Calculated properties

Task: estimate the r2SCAN result for Zr₆In₅Ga intermetallic in Immm.
Answer: NN Zr–Ga separation 2.99 Å, NN Zr–In separation 3.05 Å and shortest In–In bond length 3.07 Å

Q: What does r2SCAN+rVV10 give for CrAmO₆ (chromium americium oxide) in C2?
A: The NN Cr–O separation is 1.64 Å and the NN Am–O separation is 1.73 Å.

Q: What does r2SCAN+rVV10 give for (H₃O)₂SiF₆·2H₂O in P2₁/c?
A: The NN H–O separation is 0.98 Å, the NN H–F separation is 1.59 Å and the NN Si–F separation is 1.67 Å.

Q: What does r2SCAN give for Ce₃PdPt₂InSn₂ in Amm2?
A: The NN Pd–Sn separation is 2.79 Å, the NN Pd–In separation is 2.84 Å, the NN Pt–In separation is 2.91 Å and the NN Ce–Pt separation is 3.08 Å.

Q: What does r2SCAN give for Sc3Pd2Ge4 in C2/m?
A: The NN Pd–Ge separation is 2.46 Å and the NN Sc–Ge separation is 2.76 Å.

Task: estimate the r2SCAN result for CaYMg intermetallic in P4/nmm.
Answer: NN Y–Mg separation 3.30 Å and NN Ca–Mg separation 3.44 Å

Q: What does r2SCAN+U give for NiSb3(PO4)6 in R3?
A: The NN P–O separation is 1.49 Å, the NN Ni–O separation is 1.95 Å and the NN Sb–O separation is 1.95 Å.

Q: What does r2SCAN+U+rVV10 give for CuFe₂Cl₈ (copper iron chloride) in C2/m?
A: The NN Fe–Cl separation is 2.14 Å and the NN Cu–Cl separation is 2.29 Å.

Q: What does r2SCAN give for CoPdAu intermetallic in P4/nmm?
A: The shortest Co–Co bond length is 2.38 Å, the NN Co–Pd separation is 2.61 Å and the NN Pd–Au separation is 2.84 Å.

Task: estimate the r2SCAN result for Ba₂RhZrO₆ (barium rhodium zirconium oxide) in Fm3̄m.
Answer: NN Rh–O separation 2.01 Å, NN Zr–O separation 2.09 Å and NN Ba–O separation 2.89 Å

Task: estimate the r2SCAN result for Na₃RuO₅ (sodium ruthenium oxide) in P3₁21.
Answer: NN Ru–O separation 1.74 Å and NN Na–O separation 2.29 Å

Q: What does r2SCAN+rVV10 give for Cs₄Mg₃Cl₁₀ (cesium magnesium chloride) in I4/mmm?
A: The NN Mg–Cl separation is 2.48 Å and the NN Cs–Cl separation is 3.47 Å.

Q: What does r2SCAN give for TiSnBi in Fddd?
A: The shortest Ti–Ti bond length is 2.87 Å, the NN Ti–Bi separation is 2.92 Å and the NN Ti–Sn separation is 2.97 Å.

Task: estimate the r2SCAN+rVV10 result for C₆H₈N₁₀O₁₁ in P1̄.
Answer: NN H–N separation 1.02 Å, NN O–N separation 1.23 Å, NN C–N separation 1.30 Å and NN C–O separation 1.34 Å

Task: estimate the r2SCAN+rVV10 result for SrAg₄Br₈ (strontium silver bromide) in R3̄m.
Answer: NN Ag–Br separation 2.70 Å and NN Sr–Br separation 3.00 Å

Task: estimate the r2SCAN+rVV10 result for RaUS3 in Pnma.
Answer: NN U–S separation 2.66 Å and NN Ra–S separation 3.25 Å

Task: estimate the r2SCAN+rVV10 result for Ag₃NbF₈ (silver niobium fluoride) in C222.
Answer: NN Nb–F separation 1.90 Å and NN Ag–F separation 2.09 Å

Task: estimate the r2SCAN+rVV10 result for Ge₂OF₂ in C2/m.
Answer: NN Ge–O separation 1.90 Å and NN Ge–F separation 1.91 Å

Task: estimate the r2SCAN+rVV10 result for BaMgCdCl6 in P-31c.
Answer: NN Mg–Cl separation 2.51 Å, NN Cd–Cl separation 2.62 Å and NN Ba–Cl separation 3.07 Å

Task: estimate the r2SCAN+rVV10 result for KPdPSe₄ in I4/mcm.
Answer: NN P–Se separation 2.22 Å, NN Pd–Se separation 2.45 Å and NN K–Se separation 3.38 Å

Task: estimate the r2SCAN result for Ru₄Si₃ (ruthenium silicide) in Pnma.
Answer: NN Ru–Si separation 2.39 Å

Q: What does r2SCAN give for Sc₅Sb₂As₂ in Cmce?
A: The NN Sc–As separation is 2.74 Å and the NN Sc–Sb separation is 2.87 Å.

Task: estimate the r2SCAN result for LiTlCuF₆ (lithium thallium copper fluoride) in P3̄1c.
Answer: NN Cu–F separation 2.00 Å, NN Li–F separation 2.00 Å and NN Tl–F separation 2.19 Å

Task: estimate the r2SCAN result for Ba₅Ga₂Al₃Pb intermetallic in P6̄m2.
Answer: NN Ga–Al separation 2.69 Å, NN Ba–Pb separation 3.46 Å and NN Ba–Ga separation 3.47 Å

Task: estimate the r2SCAN+rVV10 result for C₁₃H₁₃N₃OS in P2₁.
Answer: NN H–O separation 1.00 Å, NN H–N separation 1.01 Å, NN C–H separation 1.08 Å, NN C–N separation 1.30 Å, NN C–O separation 1.34 Å and shortest N–N bond length 1.36 Å

Q: What does r2SCAN give for TaNbMn₂ intermetallic in P4/mmm?
A: The NN Nb–Mn separation is 2.64 Å and the NN Ta–Mn separation is 2.64 Å.

Q: What does r2SCAN give for Li₂AlB₅O₁₀ in P2₁/c?
A: The NN B–O separation is 1.35 Å, the NN Al–O separation is 1.74 Å and the NN Li–O separation is 1.93 Å.

Q: What does r2SCAN give for K₃Pu₂O₅F₂ in I4/mmm?
A: The NN Pu–O separation is 2.14 Å, the NN Pu–F separation is 2.30 Å, the NN K–F separation is 2.60 Å and the NN K–O separation is 2.89 Å.

Task: estimate the r2SCAN+rVV10 result for BaCaRh₂Si₂ (barium calcium rhodium silicide) in P4mm.
Answer: NN Rh–Si separation 2.37 Å, NN Ca–Si separation 3.09 Å and NN Ba–Si separation 3.36 Å

Task: estimate the r2SCAN+rVV10 result for TlH₄Cl in C2/m.
Answer: shortest H–H bond length 0.75 Å, NN H–Cl separation 2.85 Å and NN Tl–Cl separation 3.11 Å

Q: What does r2SCAN+rVV10 give for CeGdO₂I₂ in P4mm?
A: The NN Gd–O separation is 2.29 Å, the NN Ce–O separation is 2.35 Å, the NN Gd–I separation is 3.40 Å and the NN Ce–I separation is 3.42 Å.

Task: estimate the r2SCAN+U result for Co₃(PO₄)₄ in P2₁/c.
Answer: NN P–O separation 1.50 Å and NN Co–O separation 1.82 Å